Simulation summary

## normal-density amorphous SiO₂ generated by bond switching, reaction Si-O + H2 → Si-H + H-O of one molecule with one Si-O bond, one bond selected for low ETS, r = 1.64 Å, CN(attacked Si) = 4 O, CN(leaving O) = 2 Si, θ(Si–O–Si) = 129°
r²SCAN+rVV10 results
remark: not checked against measurements; the glass is a bond-switching model
energy of the molecule beside the bond before it reacts (relative to the free gas and the empty glass): -0.12 eV

## reaction HfH(Cp)* → HfH* + (Cp)* on Hf/N-terminated HfN(100)
r²SCAN+rVV10//rev-vdW-DF2 results
remark: the same calculation in rev-vdW-DF2 missed its lab check
activation barrier from the adsorbed reactant: 1.98 eV

## gaseous B2(OH)4, name: tetrahydroxydiboron
G0W0@ωB97X-D3(BJ)//ωB97X-D3(BJ) results
binding energy of occupied level 1 (counted from the highest, with levels of like energy grouped): 11.2 eV
binding energy of occupied level 2 (counted from the highest, with levels of like energy grouped): 12.3 eV
binding energy of occupied level 3 (counted from the highest, with levels of like energy grouped): 13.8 eV
binding energy of occupied level 4 (counted from the highest, with levels of like energy grouped): 13.9 eV
binding energy of occupied level 5 (counted from the highest, with levels of like energy grouped): 14.4 eV
binding energy of occupied level 6 (counted from the highest, with levels of like energy grouped): 14.6 eV

## antipolar orthorhombic (Pbca) ZrO2 with La on 12.5% of the cation sites and W on 6.25% of the cation sites, stress-free, one quasi-random Zr26La4W2O64 cell
r²SCAN results
remark: not checked against measurements
calculated band gap (counting any defect levels): 2.86 eV

## hexagonal wurtzite CdS (P6₃mc) containing 5.5×10²⁰ I per cm³ on S sites, 2.78% of them, regular array of uncharged dopant atoms, r2SCAN+rVV10-optimized cell of the undoped host, spin-orbit effects omitted
TASK on r²SCAN geometries results
remark: the same calculation in HSE06 missed its lab check
optical effective mass along c (undoped host with as many electrons in rigid bands): 0.366 m_e
optical effective mass perpendicular to c (undoped host with as many electrons in rigid bands): 0.413 m_e

## silver at the coincidence-lattice interface of iridium (111) with the oxygen-terminated (0001) face of α-quartz SiO₂, one solute per 0.83 nm² of interface, lattice-matched at 13:4 surface cells with a 13.9° twist, mismatch strain of -0.4% and -0.4% taken up by SiO₂
GGA-PBEsol results
remark: the same calculation in r2SCAN missed its lab check; an idealized interface, with no sites tried inside the SiO2; the partner has distorted; the fracture surfaces are metastable; the bare oxygen-rich face may have a lower form
Rice-Wang change in the work of separation per solute atom (negative if embrittling) (solute on the Ir fracture surface): 0.30 eV

## α-alumina in R3̄c, C_O–Hᵢ, N↑ − N↓ equivalent to 0 μB at q = +1 and 1 μB at q = 0
HISS results
remark: a lower electronic state was found; one vibration describes it poorly; from an extrapolated curve; such barriers missed their lab check, and real ones can be far lower
classical capture barrier from the configuration-coordinate curves (electron capture at charge +1): 0.10 eV

## amorphous In2O3, one He atom, at one cell's lowest site, centred 2.16 Å from the nearest atom of the undisturbed glass, closest contact He to O 2.27 Å
r²SCAN on r²SCAN+rVV10 geometries results
remark: not checked against measurements; a learned potential made the glass
solution energy (from the free gas, negative if bound): 0.51 eV

## the aqueous cleavage of the Si-O bond of Si(OH)3-OC2H5 (a cluster model of deposited SiO2) by OH⁻, 3 further explicit waters, etchant at 1 mol/L, associative path
LC-ωPBE-D3(BJ)/SMD//B3LYP-D4 results
remark: this method missed its lab check
Gibbs energy of the reactant complex relative to the separated reactants (25 °C): -1.1 kJ/mol
Gibbs energy of the first transition state relative to the separated reactants (Si-O forms, 25 °C): 48.9 kJ/mol
Gibbs energy of the intermediate relative to the separated reactants (adduct, 25 °C): 20.3 kJ/mol
Gibbs energy of the second transition state relative to the separated reactants (Si-O breaks, 25 °C): 45.4 kJ/mol
Gibbs energy of the product complex relative to the separated reactants (25 °C): -7.9 kJ/mol

## Pd_6 on clean rutile TiO₂(110), lowest total energy among the structures sampled, no cluster-surface reaction
r²SCAN+rVV10 results
remark: this method missed its lab check; this method wrongly makes the bulk metal magnetic; depends on the slab's thickness
energy per atom relative to the bulk metal: 1.45 eV

## Ru(0001), with a quarter layer of O in hcp hollows (2×2), C atom (in C12H9Co2O6; bonded to O and Co, and to 3 Ru of the surface; one of 2 alike) of reacted dicobalt hexacarbonyl tert-butylacetylene (split into C12H9Co2O6 (on O and Ru) and H (on Ru)), coverage 0.57 per nm²
r²SCAN+rVV10 results
remark: other products may be lower
bond length C-O: 1.24 Å
bond length C-Co: 1.89 Å
shortest bond length C-Ru (to the surface): 2.10 Å
longest bond length C-Ru (to the surface): 2.27 Å
height above the adsorbate-free surface's top heavy atom: 0.4 Å

## wurtzite AlN with 16.7% Li and 16.7% P on the cation sublattice, fully relaxed, one Al₃₂Li₈P₈N₄₈ SQS, uniform switching through the layered hexagonal (P6_3/mmc) structure
GGA-PBEsol results
remark: not checked against measurements
switching barrier: 170.4 meV per formula unit
energy of the reversed state relative to the start, with the dopants left in place: 4.3 meV per formula unit
spontaneous polarization (half the charge switched along c): 136.3 μC/cm²

## amorphous In-Ga-Zn-O (In:Ga:Zn = 4:2:3), O atom (bonded to 2 In and 1 Ga; 3.98 Å from the defect) at an O vacancy (charge 0; the missing O was bonded to 2 In and 2 Zn; nearest metals Zn at 1.8 Å, In at 1.9 Å, Zn at 2.1 Å, In at 2.4 Å and Ga at 3.4 Å)
HSE06 on r²SCAN geometries results
remark: such values missed their lab check; a learned potential made the glass
quadrupole coupling C_Q of ¹⁷O: 5.17 MHz

## SiCl₂SiCl₃ on Si-terminated tetragonal WSi₂(112) with 4.8 preadsorbed N atoms per nm², A = 1.24 nm²
rev-vdW-DF2 results
remark: the surface itself rearranges; the layer rearranges into a lower form than its reference
net Bader charge on the adsorbate: -0.23 e
work function change on adsorption: 0.40 eV
highest harmonic wavenumber of the adsorbate: 571 cm-1

## initially bare W(110), then modified (added H: 28.3 per nm²), recoil ejection of WH from the surface, kick along the outward normal to the group WH as a whole, which has 10 W-W and 4 W-H bonds to the surface and whose W lies 1.73 Å below the highest atom, 0.85 nm² cell at 0 K, one trajectory after a recoil of 11.28 eV, the departing fragment being the kicked atoms with any ligands that hung on them, less any that have broken away
r²SCAN molecular dynamics results
greatest force pulling the departing fragment back: 4.49 eV/Å
rise of the departing fragment at the greatest force: 0.98 Å

## BHCl₂* → BCl₂* + H* on Rh(100)
harmonic transition-state theory on r²SCAN+rVV10//rev-vdW-DF2 results
remark: the same calculation in rev-vdW-DF2 missed its lab check on barriers; the saddle is mainly another motion than the bond's breaking; further bonds break past the saddle
log10 of the forward rate constant in s⁻¹ (200 °C): 12.7
log10 of the forward rate constant in s⁻¹ (300 °C): 12.7
log10 of the forward rate constant in s⁻¹ (400 °C): 12.7
log10 of the backward rate constant in s⁻¹ (300 °C, per site at unit coverages): 9.5
log10 of the reaction probability per collision from the gas (300 °C): 0.0

## Al2O3 on Si(001), O atom (bonded to 2 Si at 1.65 Å with an angle of 149°; 3.5 Å from the defect's centre; 0.2 Å into the Si from the interface) at an O vacancy (charge 0; 2.8 Å into the amorphous Al2O3 from the interface) in a stack
PBEsol ΔSCF on HSE06 geometries results
remark: atoms' shifts narrowly missed their lab check; one small model of the interface
core-level O 1s binding-energy shift (relative to the same atom without the defect): -0.08 eV
initial-state part of the O 1s shift (relative to the same atom without the defect): -0.08 eV
final-state (screening) part of the O 1s shift (relative to the same atom without the defect): 0.00 eV

## amorphous InZnO_x (In/Zn = 1/2), In atom (bonded to 4 O; to 5 O without the defect; 2.84 Å from the defect) at an O vacancy (charge 0; the missing O was bonded to 1 In and 3 Zn; nearest metals Zn at 1.5 Å, Zn at 1.7 Å, Zn at 1.8 Å, In at 2.8 Å and In at 2.9 Å)
r²SCAN results
remark: not checked against measurements; a learned potential made the glass; with the core hole its sign may differ
initial-state In 1s binding-energy shift (relative to its element's mean in the defect-free film): 0.30 eV
initial-state In 1s binding-energy shift (relative to the same atom without the defect): 0.14 eV

## bare TiN(100), surface Ti atom (bonded to 5 N, and to Cl of the adsorbate; level with the adsorbate-free surface's top heavy atom; one of 3 alike) beside intact adsorbed InCl3, coverage 0.86 per nm²
RPBE ΔSCF on r²SCAN+rVV10 geometries results
remark: its lab check passed, but had no case like this; partly dissociated, with a bond stretched by over 18%; its calibration, in a metal, may not carry over
core-level Ti 2p3/2 binding energy (from the Fermi level, calibrated to one measured line): 455.09 eV

## tungsten carbide in P6̄m2, free-standing wire, 1.59 nm across and running along [0001],, 54-atom W₂₇C₂₇ repeat unit, axial transport at 300 K
RPBE on rescaled r²SCAN geometries results
remark: not checked against measurements; functionals differ widely on its moments
ballistic conductance (Fermi level shifted by -0.2 eV): 18.7 G₀
ballistic conductance (Fermi level shifted by -0.1 eV): 19.6 G₀
ballistic conductance (Fermi level shifted by +0.1 eV): 17.5 G₀
ballistic conductance (Fermi level shifted by +0.2 eV): 17.2 G₀

## bare Pt(111), O atom (in CO; bonded to C; one of 2 alike) of the adsorbed product of the step W(CO)5* → W(CO)4* + CO* (earlier: W(CO)6 dissociates at its bond to CO), coverage 0.94 per nm²
r²SCAN+rVV10 results
remark: the program warned about the relaxation's electronic state; the product may have lower forms
bond length O-C: 1.18 Å
height above the adsorbate-free surface's top heavy atom: 2.6 Å

## hydroxylated (0001) slab of hexagonal La₂O₃ (OH coverage: 10.0 nm⁻²), C atom (in C4H10AlO; bonded to H, O and 2 C) of the adsorbed product of the step O-H* + AlMe2(OiPr) → O-AlMe(OiPr)* + CH4, adsorbate coverage of 0.83 per nm²
r²SCAN+rVV10 results
remark: one of several forms of this termination; the surface is metastable, as it has a lower form; the product may have lower forms
bond length C-H: 1.10 Å
bond length C-O: 1.43 Å
bond length C-C: 1.52 Å
height above the adsorbate-free surface's top heavy atom: 2.3 Å

## amorphous InGaO_x (In/Ga = 1/2), O atom (bonded to 4 Ga at 1.90 to 2.17 Å), defect-free quenched configuration #5
r²SCAN with semicore states results
remark: such values missed their lab check; a learned potential made the glass
quadrupole coupling C_Q of ¹⁷O: -3.11 MHz

## hydroxylated (1̄11) surface of monoclinic ZrO₂ with 4.5 bridging OH groups per nm², Cl atom (bonded to Si, and to Zr of the surface; accepting an H bond from O) of intact adsorbed SiH2Cl2, adsorbate coverage of 0.75 per nm²
PBEsol ΔSCF on r²SCAN+rVV10 geometries results
remark: not checked against measurements; at best metastable, as a reacted form is lower; a bond of the surface opens
core-level Cl 2p3/2 binding-energy shift (relative to Cl bonded to Si in gaseous SiH2Cl2): -3.28 eV